Relaxed structures from a DFT study of S on C's site at the 30° Shockley partial in C (Fd-3m)

They can include metastable forms and reference structures, such as a clean host or a free molecule. Learned potentials proposed many of the starting structures, and made any amorphous part.

The defect in the dipole's cell (C575S), relaxed in r2SCAN:
576
Lattice="13.4648 -12.3769 0.6472 12.7765 12.3769 -0.4994 0 0 10.0687" pbc="T T T"
C 7.857 5.921 -0.177
C 10.812 3.852 -0.057
C 16.616 4.384 -0.076
C 12.257 5.909 -0.054
C 16.608 5.915 -0.086
C 9.33 6.43 -0.109
C 18.053 6.435 -0.128
C 9.345 7.98 -0.089
C 9.4 1.784 -0.025
C 13.769 1.8 0.01
C 10.846 2.31 -0.018
C 15.204 2.321 -0.012
C 15.177 3.861 -0.044
C 12.266 4.368 -0.045
C 13.711 6.421 -0.05
C 13.722 7.961 -0.034
C 10.823 8.484 -0.04
C 15.172 8.471 -0.044
C 10.869 10.026 0.013
C 15.198 10.01 -0.007
C 12.342 10.544 0.036
C 8.116 -0.292 0.133
C 12.392 -0.262 0.083
C 9.506 0.238 0.075
C 8.141 -1.854 0.205
C 18.375 -4.363 0.307
C 6.736 -3.941 0.311
C 6.735 -2.455 0.302
C 5.279 -4.427 0.373
C 19.851 -3.828 0.377
C 19.842 -2.254 0.363
C 3.854 -1.859 0.468
C 21.382 -1.768 0.603
C 3.89 -0.281 0.56
C 2.511 0.251 0.624
C 2.634 1.816 0.742
C 25.902 -0.263 0.77
C 24.494 0.265 0.809
C 4.132 2.318 0.804
C 21.54 -0.217 0.881
C 4.163 3.865 0.864
C 21.674 2.386 0.995
C 21.685 3.912 1.009
C 5.644 4.36 0.977
C 7.121 6.448 1.044
C 20.23 1.915 1.121
C 8.607 3.844 1.138
C 18.778 4.43 1.121
C 18.777 5.942 1.112
C 6.027 -0.436 1.201
C 7.183 1.746 1.154
C 8.637 2.296 1.186
C 17.363 2.345 1.209
C 13 3.854 1.224
C 17.344 3.884 1.175
C 10.07 4.366 1.178
C 14.446 4.371 1.214
C 10.063 5.913 1.168
C 14.437 5.908 1.205
C 11.528 6.424 1.2
C 15.884 6.423 1.185
C 11.542 7.967 1.218
C 15.89 7.955 1.195
C 13.005 8.478 1.235
C 14.56 -0.257 1.337
C 18.887 -0.211 1.316
C 11.653 0.252 1.333
C 15.981 0.266 1.315
C 11.589 1.795 1.266
C 15.936 1.812 1.252
C 13.031 2.314 1.258
C 13.044 10.021 1.279
C 14.5 10.537 1.28
C 11.763 -10.541 1.387
C 13.215 -10.026 1.387
C 13.244 -8.484 1.43
C 14.705 -7.974 1.446
C 13.231 -3.86 1.441
C 13.194 -2.319 1.407
C 10.285 -1.815 1.417
C 14.633 -1.802 1.4
C 10.224 -0.271 1.36
C 7.347 0.203 1.351
C 10.353 -7.959 1.471
C 10.354 -6.427 1.48
C 14.713 -6.43 1.465
C 11.801 -5.913 1.46
C 16.176 -5.919 1.496
C 11.786 -4.376 1.451
C 16.164 -4.372 1.486
C 8.885 -3.882 1.496
C 17.627 -3.849 1.525
C 8.86 -2.345 1.464
C 17.591 -2.302 1.478
C 6.01 -1.909 1.55
C 19.05 -1.751 1.512
C 20.22 0.435 1.462
C 19.118 -6.45 1.619
C 7.454 -5.932 1.562
C 7.45 -4.415 1.556
C 20.595 -4.362 1.686
C 4.557 -3.914 1.657
C 4.574 -2.392 1.672
C 22.081 -3.869 1.8
C 4.741 0.214 1.794
C 22.116 -2.322 1.859
C 23.623 -1.821 1.922
C 1.795 -0.271 1.865
C 0.383 0.258 1.902
C 23.757 -0.257 2.044
C 22.372 0.272 2.109
C 4.867 1.766 2.059
C 22.395 1.853 2.198
C 6.386 2.249 2.303
C 6.385 3.825 2.286
C 20.959 4.425 2.293
C 7.857 5.92 2.34
C 19.504 2.454 2.368
C 19.5 3.943 2.357
C 7.858 4.356 2.356
C 16.617 4.385 2.443
C 16.609 5.917 2.432
C 9.329 6.431 2.407
C 18.054 6.439 2.391
C 9.343 7.983 2.426
C 18.118 0.286 2.535
C 9.392 1.783 2.496
C 13.771 1.801 2.528
C 18.093 1.85 2.462
C 10.842 2.308 2.501
C 15.206 2.322 2.506
C 10.81 3.851 2.46
C 15.177 3.862 2.473
C 12.265 4.367 2.473
C 12.256 5.909 2.464
C 13.712 6.422 2.468
C 13.723 7.962 2.483
C 10.819 8.486 2.477
C 15.177 8.473 2.473
C 10.86 10.029 2.527
C 15.21 10.015 2.508
C 13.922 -10.55 2.631
C 12.396 -0.261 2.601
C 16.72 -0.243 2.589
C 9.466 0.24 2.606
C 13.825 0.256 2.582
C 12.334 10.545 2.553
C 11.055 -10.016 2.672
C 15.392 -10.034 2.655
C 11.073 -8.476 2.708
C 15.427 -8.491 2.706
C 12.523 -7.966 2.699
C 12.528 -6.427 2.714
C 13.982 -5.915 2.718
C 9.616 -4.387 2.742
C 13.968 -4.373 2.709
C 11.055 -3.865 2.71
C 15.421 -3.858 2.721
C 11.022 -2.326 2.677
C 15.382 -2.316 2.682
C 8.118 -1.835 2.727
C 12.455 -1.806 2.654
C 16.828 -1.788 2.689
C 8.024 -0.3 2.661
C 16.901 -7.987 2.755
C 8.183 -6.436 2.795
C 16.911 -6.435 2.774
C 9.628 -5.918 2.752
C 18.382 -5.923 2.84
C 18.38 -4.36 2.824
C 6.716 -3.897 2.833
C 6.702 -2.353 2.824
C 5.276 -4.416 2.893
C 19.857 -3.831 2.893
C 19.86 -2.262 2.875
C 3.889 -1.858 2.983
C 21.401 -1.779 3.109
C 3.995 -0.301 3.065
C 2.559 0.246 3.124
C 20.269 0.433 3.189
C 25.884 -0.264 3.289
C 21.593 -0.224 3.32
C 24.469 0.264 3.324
C 2.645 1.811 3.254
C 4.137 2.311 3.317
C 4.166 3.862 3.378
C 20.254 1.907 3.544
C 21.681 2.393 3.491
C 21.688 3.914 3.52
C 5.646 4.359 3.493
C 18.783 4.421 3.636
C 18.779 5.936 3.63
C 7.121 6.448 3.561
C 7.161 1.739 3.681
C 8.63 2.29 3.706
C 17.369 2.342 3.725
C 8.603 3.842 3.656
C 13 3.855 3.741
C 17.347 3.88 3.693
C 10.068 4.364 3.696
C 14.446 4.371 3.732
C 10.062 5.912 3.684
C 14.436 5.908 3.722
C 11.527 6.423 3.716
C 15.883 6.422 3.703
C 11.541 7.967 3.734
C 15.888 7.953 3.714
C 18.961 -0.203 3.766
C 11.655 0.252 3.842
C 15.99 0.265 3.829
C 11.591 1.796 3.781
C 15.941 1.812 3.769
C 13.032 2.314 3.774
C 13.005 8.478 3.751
C 13.044 10.021 3.791
C 14.501 10.537 3.792
C 11.755 -10.543 3.904
C 13.211 -10.027 3.905
C 13.242 -8.484 3.947
C 13.195 -2.319 3.924
C 10.286 -1.816 3.929
C 14.635 -1.801 3.916
C 10.23 -0.27 3.867
C 14.564 -0.256 3.854
C 7.27 0.202 3.936
C 10.354 -7.958 3.986
C 14.704 -7.973 3.964
C 10.355 -6.427 3.997
C 14.713 -6.429 3.982
C 11.801 -5.913 3.977
C 16.177 -5.917 4.013
C 11.787 -4.376 3.968
C 16.167 -4.368 4.002
C 8.886 -3.883 4.007
C 13.231 -3.86 3.958
C 17.633 -3.844 4.04
C 8.861 -2.345 3.975
C 17.603 -2.292 3.991
C 19.076 -1.74 4.017
C 19.119 -6.45 4.135
C 7.455 -5.935 4.069
C 7.45 -4.417 4.063
C 20.596 -4.362 4.204
C 4.553 -3.918 4.18
C 4.564 -2.399 4.209
C 5.984 -1.905 4.161
C 22.079 -3.868 4.318
C 22.112 -2.319 4.377
C 23.611 -1.818 4.441
C 1.803 -0.272 4.37
C 4.662 0.22 4.377
C 0.386 0.258 4.405
C 5.972 -0.433 4.525
C 23.714 -0.254 4.562
C 22.289 0.284 4.612
C 4.846 1.776 4.588
C 22.366 1.847 4.71
C 6.379 2.26 4.824
C 6.382 3.829 4.804
C 20.96 4.415 4.806
C 19.531 2.372 4.867
C 19.515 3.902 4.861
C 7.857 4.358 4.874
C 7.857 5.921 4.857
C 16.609 5.913 4.949
C 9.329 6.43 4.924
C 18.054 6.433 4.906
C 9.344 7.981 4.941
C 18.188 0.292 5.032
C 9.4 1.784 5.01
C 13.77 1.8 5.044
C 18.115 1.832 4.97
C 10.845 2.311 5.016
C 15.207 2.321 5.021
C 10.811 3.853 4.977
C 15.178 3.86 4.99
C 12.265 4.368 4.989
C 16.618 4.382 4.958
C 12.256 5.909 4.981
C 13.711 6.421 4.985
C 13.721 7.961 5
C 10.821 8.486 4.992
C 15.172 8.471 4.991
C 10.864 10.029 5.04
C 15.197 10.01 5.027
C 13.922 -10.55 5.144
C 12.391 -0.262 5.117
C 16.751 -0.242 5.085
C 9.506 0.238 5.11
C 13.822 0.256 5.096
C 12.338 10.545 5.066
C 11.042 -10.021 5.187
C 15.393 -10.036 5.17
C 11.068 -8.48 5.225
C 15.427 -8.492 5.22
C 12.521 -7.968 5.216
C 12.527 -6.428 5.231
C 13.982 -5.915 5.235
C 13.969 -4.373 5.225
C 11.053 -3.865 5.226
C 15.423 -3.857 5.237
C 11.019 -2.325 5.194
C 15.386 -2.313 5.195
C 8.141 -1.854 5.24
C 12.453 -1.806 5.17
C 16.836 -1.785 5.198
C 8.115 -0.292 5.167
C 16.901 -7.989 5.27
C 8.181 -6.437 5.311
C 16.912 -6.436 5.289
C 9.626 -5.919 5.269
C 9.614 -4.387 5.259
C 18.38 -4.359 5.34
C 6.736 -3.942 5.346
C 6.735 -2.455 5.337
C 18.382 -5.923 5.356
C 5.28 -4.428 5.409
C 19.855 -3.828 5.41
C 19.857 -2.254 5.391
C 3.854 -1.859 5.502
C 21.383 -1.775 5.63
C 3.889 -0.281 5.594
C 2.51 0.251 5.657
C 25.891 -0.264 5.795
C 24.475 0.265 5.827
C 2.633 1.816 5.776
C 4.132 2.318 5.838
C 21.514 -0.223 5.852
C 4.162 3.865 5.898
C 21.669 2.38 6.016
C 21.683 3.906 6.038
C 5.644 4.361 6.011
C 20.242 1.878 6.113
C 18.786 4.411 6.143
C 18.781 5.931 6.142
C 7.121 6.448 6.079
C 6.027 -0.436 6.236
C 20.241 0.413 6.219
C 7.183 1.746 6.189
C 8.637 2.296 6.221
C 17.374 2.337 6.234
C 8.606 3.845 6.173
C 17.349 3.876 6.205
C 10.069 4.366 6.213
C 14.447 4.37 6.248
C 10.063 5.914 6.202
C 14.437 5.908 6.239
C 11.527 6.425 6.233
C 15.884 6.422 6.219
C 15.89 7.954 6.229
C 18.929 -0.208 6.321
C 15.991 0.265 6.331
C 11.59 1.795 6.3
C 15.943 1.81 6.281
C 13.032 2.313 6.291
C 13.001 3.854 6.258
C 11.541 7.968 6.251
C 13.005 8.479 6.269
C 13.042 10.022 6.311
C 14.498 10.537 6.313
C 11.754 -10.544 6.417
C 13.211 -10.028 6.42
C 13.194 -2.319 6.439
C 14.634 -1.801 6.429
C 10.224 -0.272 6.394
C 14.564 -0.257 6.362
C 7.347 0.203 6.385
C 11.653 0.251 6.366
C 13.241 -8.485 6.463
C 10.351 -7.962 6.503
C 14.704 -7.974 6.48
C 10.353 -6.429 6.513
C 14.712 -6.43 6.498
C 11.8 -5.914 6.494
C 16.176 -5.918 6.529
C 11.786 -4.377 6.484
C 16.165 -4.371 6.518
C 8.885 -3.883 6.53
C 13.231 -3.861 6.474
C 8.86 -2.345 6.498
C 17.595 -2.298 6.505
C 10.285 -1.816 6.451
C 19.058 -1.744 6.534
C 7.455 -5.937 6.594
C 7.45 -4.417 6.59
C 17.629 -3.847 6.556
C 6.01 -1.909 6.584
C 19.118 -6.45 6.653
C 20.596 -4.361 6.719
C 4.558 -3.916 6.691
C 4.574 -2.392 6.706
C 22.084 -3.873 6.831
C 4.741 0.214 6.828
C 22.124 -2.331 6.884
C 1.792 -0.271 6.896
C 0.378 0.259 6.931
C 23.625 -1.823 6.952
C 23.758 -0.257 7.065
C 22.37 0.277 7.105
C 4.867 1.767 7.093
C 22.384 1.847 7.224
C 6.386 2.249 7.337
C 6.385 3.826 7.32
C 20.96 4.419 7.323
C 19.508 2.424 7.384
C 19.503 3.926 7.383
C 7.858 4.357 7.391
C 7.857 5.922 7.375
C 9.329 6.432 7.442
C 18.056 6.433 7.422
C 18.103 0.28 7.546
C 9.392 1.783 7.53
C 18.093 1.84 7.494
C 10.843 2.308 7.535
C 15.208 2.32 7.537
C 10.81 3.852 7.494
C 15.179 3.86 7.506
C 12.265 4.367 7.506
C 16.62 4.381 7.474
C 12.256 5.909 7.498
C 16.61 5.914 7.465
C 13.712 6.422 7.502
C 9.344 7.983 7.461
C 13.723 7.963 7.516
C 10.821 8.487 7.511
C 15.177 8.473 7.507
C 15.21 10.015 7.542
C 12.398 -0.261 7.633
C 16.707 -0.245 7.601
C 9.466 0.24 7.64
C 13.828 0.256 7.612
C 13.773 1.8 7.561
C 10.865 10.03 7.562
C 12.336 10.545 7.586
C 13.919 -10.55 7.664
C 11.049 -10.017 7.705
C 15.39 -10.035 7.689
C 11.071 -8.477 7.741
C 15.426 -8.492 7.739
C 12.522 -7.968 7.732
C 12.527 -6.428 7.747
C 13.966 -4.375 7.742
C 11.055 -3.866 7.743
C 11.022 -2.326 7.711
C 15.377 -2.318 7.711
C 12.456 -1.806 7.687
C 16.818 -1.794 7.712
C 8.024 -0.301 7.695
C 16.9 -7.988 7.789
C 8.182 -6.44 7.828
C 16.91 -6.436 7.807
C 9.627 -5.92 7.785
C 13.981 -5.916 7.751
C 9.616 -4.388 7.776
C 15.418 -3.861 7.753
C 8.118 -1.835 7.761
C 18.382 -5.923 7.873
C 5.277 -4.419 7.926
C 18.377 -4.36 7.857
C 6.716 -3.899 7.867
C 19.856 -3.827 7.928
C 6.702 -2.354 7.858
C 19.847 -2.252 7.902
C 3.889 -1.858 8.016
C 21.438 -1.804 8.144
C 3.994 -0.301 8.098
C 2.558 0.246 8.157
C 21.762 -0.286 8.333
C 25.889 -0.262 8.321
C 2.644 1.812 8.287
C 24.478 0.266 8.357
C 4.137 2.311 8.35
C 4.165 3.862 8.412
C 21.689 2.407 8.536
C 5.645 4.359 8.527
C 20.23 2.02 8.628
C 21.691 3.924 8.557
C 7.121 6.449 8.596
C 7.161 1.739 8.715
C 8.63 2.29 8.74
C 8.603 3.842 8.691
C 17.346 3.879 8.727
C 10.068 4.364 8.73
C 18.782 4.416 8.671
C 10.062 5.912 8.719
C 18.779 5.934 8.663
C 15.883 6.421 8.736
C 15.888 7.952 8.747
C 18.731 -0.262 8.828
S 20.28 0.349 8.798
C 11.591 1.796 8.815
C 15.938 1.811 8.803
C 13.033 2.313 8.807
C 17.366 2.341 8.758
C 13.001 3.854 8.774
C 14.447 4.37 8.765
C 14.437 5.907 8.756
C 11.528 6.423 8.751
C 11.542 7.967 8.769
C 13.006 8.479 8.785
C 13.045 10.022 8.827
C 14.502 10.537 8.827
C 11.756 -10.542 8.938
C 13.211 -10.026 8.939
C 14.633 -1.802 8.95
C 10.231 -0.27 8.901
C 14.562 -0.257 8.888
C 11.657 0.251 8.875
C 15.984 0.265 8.861
C 13.241 -8.484 8.981
C 10.356 -7.954 9.021
C 14.703 -7.974 8.998
C 10.355 -6.425 9.032
C 14.711 -6.431 9.016
C 11.801 -5.912 9.011
C 16.173 -5.921 9.047
C 11.786 -4.376 9.002
C 16.16 -4.377 9.036
C 8.886 -3.883 9.041
C 13.231 -3.86 8.992
C 8.861 -2.345 9.009
C 13.194 -2.319 8.958
C 17.572 -2.321 9.024
C 10.287 -1.816 8.963
C 7.27 0.202 8.97
C 7.455 -5.937 9.103
C 7.45 -4.417 9.097
C 17.619 -3.859 9.075
C 19.018 -1.781 9.053
C 19.118 -6.45 9.17
C 20.595 -4.359 9.24
C 4.553 -3.919 9.213
C 4.564 -2.4 9.242
C 5.984 -1.906 9.194
C 22.083 -3.87 9.358
C 22.124 -2.325 9.422
C 1.805 -0.271 9.404
C 4.662 0.22 9.411
C 0.389 0.259 9.441
C 23.627 -1.821 9.485
C 5.972 -0.433 9.558
C 23.761 -0.254 9.62
C 4.846 1.776 9.622
C 22.366 0.283 9.684
C 22.381 1.856 9.755
C 6.382 3.829 9.838
C 20.959 4.423 9.848
C 6.379 2.26 9.858
C 19.507 2.414 9.946
C 19.503 3.929 9.921
C 7.857 4.357 9.908
C 18.093 1.841 10.016
C 16.717 -0.246 10.148
C 13.822 0.256 10.133
C 18.128 0.287 10.107
C 13.924 -10.55 10.179
C 11.051 -10.015 10.226
C 15.394 -10.036 10.204
C 11.02 -2.325 10.229
C 15.378 -2.318 10.233
C 12.453 -1.806 10.205
C 16.822 -1.794 10.242
C 11.072 -8.475 10.261
C 15.427 -8.493 10.255
C 12.523 -7.967 10.251
C 16.901 -7.989 10.305
C 8.181 -6.432 10.347
C 12.528 -6.427 10.266
C 16.91 -6.437 10.324
C 9.627 -5.917 10.304
C 13.981 -5.915 10.269
C 9.614 -4.385 10.293
C 13.967 -4.374 10.261
C 11.053 -3.865 10.261
C 15.419 -3.86 10.273
C 18.381 -5.925 10.391
